Computed values

amorphous SiO2 with 4.1 OH per nm², carrying the product of O-H* + Ru(C6H6)(chd) → O-Ru(C6H6)(chd·H)*, reaction Ru(C6H6)(chd·H)* + H2 → RuH(C6H6)(chd·H)* + H* (with that H on an atom that held the fragment, and then RuC12H16 leaves to the gas), 1.45 nm² cell, gas at 10 Pa by transition-state theory on rev-vdW-DF2//r2SCAN+rVV10 (remark: not checked against measurements; one patch of a glass that a learned potential made; the precursor's own reaction is doubtful; the reference surface relaxed to a lower form; the slab has a lower form; with estimated vibrations) → EA (Arrhenius) for volatile product desorption at 250 °C 1.18 eV, log10 of the first-order rate constant for desorption of the gaseous product in s⁻¹ at 250 °C 7.8